Computed values

ordered InGaSb0.75As0.25Bi (R3m) by PET-OMAD-S (machine-learned potential) -> formation energy 0.00 eV per atom
marcasite-type iron diphosphide (Pnnm) by DFT-PBE -> formation energy -0.56 eV per atom [measured: formation enthalpy -221 kJ/mol, or -0.7635 eV/atom (298 K, relative to white phosphorus)]
Ag2Cu2Al (R3m) by PET-MAD-S 1.6 (machine-learned potential) -> formation energy 0.04 eV per atom
InBPAs (P3m1) by DFT-PBEsol -> formation energy 0.14 eV per atom
In2PAs (R3m) by PBEsol+D3 (remark: doubtful: it includes the strain energy of another functional's geometry) -> formation energy -0.20 eV per atom
Ba4HF3Cl4 (I-42m) by PBE+D3(BJ) (remark: doubtful: it includes the strain energy of another functional's geometry) -> formation energy -2.96 eV per atom
BaNb2O6 (barium metaniobate) (P-31m) by DFT-PBEsol -> formation energy -3.11 eV per atom
ordered ZrTe0.5Se1.5, sheet by MACE-MPA-0 (machine-learned potential) -> formation energy -1.23 eV per atom